[r²SCAN] InZr4SiC2 (P-6m2, No. 187), neutral carbon interstitial (C_i), 32-atom cell, from the pure elements: E_form = 0.5 eV
[HSE] Zn3Cd2S2Se3 (Cm, No. 8), neutral sulfur antisite on the selenium site (S_Se) (next to 4 Zn), 30-atom cell, from the pure elements (remark: doubtful: it includes the strain energy of another functional's geometry): E_form = -0.1 eV
[PET-OMat-S (machine-learned potential)] SnCuRhTi (F-43m, No. 216), neutral copper vacancy (V_Cu), 32-atom cell, from the pure elements: E_form = -0.4 eV
[GGA-PBEsol] Hf3Sr2BaO9 (P4/mmm, No. 123), neutral strontium interstitial (Sr_i), 30-atom cell, from the pure elements: E_form = 6.5 eV
[vdW-DF-cx] Hf2Zr4TiN7 (Cm), neutral Zr vacancy (site 4 of 4), 42-atom cell, from the pure elements (remark: doubtful: it includes the strain energy of another functional's geometry): E_form = 3.4 eV
[HSE] Mg5La6Ag (Cmmm), neutral Ag-on-La antisite (14-fold site), 36-atom cell, from the pure elements (remark: doubtful: it includes the strain energy of another functional's geometry): E_form = 1.0 eV
[SevenNet-0 (machine-learned potential)] RuHfPb2O6 (I4/m, No. 87), neutral oxygen vacancy (V_O) (site 2 of 2), 30-atom cell, from the pure elements: E_form = 3.3 eV
[HSE] Cu4KS3 (P4/mmm, No. 123), neutral sulfur interstitial (S_i), 32-atom cell, from the pure elements (remark: doubtful: it includes the strain energy of another functional's geometry): E_form = 1.9 eV
[optB88-vdW] Ni3RuSi8 (Fmmm, No. 69), neutral nickel interstitial (Ni_i), 24-atom cell, from the pure elements (remark: doubtful: it includes the strain energy of another functional's geometry): E_form = 0.5 eV
[r²SCAN+SOC] TaTi2Sb (P42/mmc, No. 131), neutral titanium antisite on the antimony site (Ti_Sb), 32-atom cell, from the pure elements (remark: doubtful: it includes the strain energy of another functional's geometry): E_form = 1.0 eV
[GGA-PBEsol] La2Y3ScTe6 (P-1), neutral Sc-on-Y antisite (site 1 of 2), 36-atom cell, from the pure elements: E_form = 0.6 eV
[r²SCAN] MoW3S2Te6 (Pmm2, No. 25), neutral sulfur antisite on the tungsten site (S_W) (site 2 of 3), 48-atom cell, from the pure elements (remark: doubtful: it includes the strain energy of another functional's geometry): E_form = 4.0 eV